First-principles data

When the Σ57 (871)[-111] symmetric tilt grain boundary in fcc Ir is calculated with DFT (r2SCAN), the nearest-neighbor Ir-Ir distance (shortest) is 2.48 angstrom.